Simulation summary

At the DFT (r2SCAN) level, scandium dissolved at low concentration in orthorhombic Y3Rh [Pnma, no. 62] (remark: it replaces Y; with a chemical potential of -0.05 eV for the replaced atom) shows a heat of solution from its element of 0.02 eV.